{"formula": "m-HfO2", "case": "cadmium substitutional on hafnium, total spin moment of 1 μB in the -1 charge state and 0 μB in the -2 charge state", "xc": "HISS", "remark": "one charge is never the lowest (negative U); the host also self-traps holes; such values missed their lab check", "E_em^vert (h⁺ capture, initial q = -2) [eV]": 0.40, "vertical photoionization energy for hole emission from charge state -1 [eV]": 3.05}